Compound; Symmetry; Functional; Result
LaSnSe; I4/mmm; HSE06 hybrid DFT; calculated bandgap energy 0.00 eV
K5H4Br; R-3m; r2SCAN+rVV10; effective mass of electrons 0.66 mₑ